First-principles data

Si: the Si(001) surface with 6 O added, structure a5d0bf by r²SCAN -> energy from the start -1.32 eV
HfO2: the (−111) surface of monoclinic HfO2 with 3 F and 3 H added, structure 06846b by PBEsol -> energy from the start -0.38 eV
Ge: germanium with 1 B, 1 Sn and 2 H added, and 3 Ge removed, in charge state −1, structure 2cacdc by PBEsol -> energy from the start -1.33 eV